Computed values

BeHgZn8Se6Te4 [C2] | DFT-HSE06 | ⟨d⟩ from the Be site to its 4 NNs 2.355 Å
monoclinic ZnHgBe₂S₄ [Cm] | DFT-HSE06 | ⟨d⟩ from the Be site to its 4 NNs 2.189 Å
monoclinic Zn₃Be₂Mg₂S₇ [Cm] | DFT-r2SCAN | ⟨d⟩ from the Be site to its 4 NNs 2.156 Å